When a neutral B interstitial in CsCl-type CaPd (space group Pm-3m) (32-atom cell, Ca-rich) is calculated with vdW-DF3-opt2 (remark: doubtful: it includes the strain energy of another functional's geometry), the ΔEf is 1.5 eV.